Compound, System, Method, Remark, Adsorption energy (negative if bound) [eV]
"GaCl3/Si(111):H, with each top-layer Si bonded to a single H", "adsorbed as the whole molecule, 0.87 per square nanometre", r2SCAN+rVV10, "not checked against measurements; counts from the monomer, though the vapour can be largely dimers", -0.56
MoCl5 adsorbed on bare Cu(100), "coverage 0.99 per nm², intact", vdW-DF2, the same calculation in r2SCAN+rVV10 missed its lab check, -2.35